{"compound": "Bi2MnSbO8", "space_group": "Cmmm", "method": "HSE", "maximum magnitude of the atomic-sphere moment μ(Mn) [μB]": 3.52, "maximum magnitude of the atomic-sphere moment μ(O) [μB]": 0.11}
{"compound": "Ag4MgMo2Te8O24", "space_group": "P1", "method": "HSE", "maximum magnitude of the atomic-sphere moment μ(Mo) [μB]": 0.42}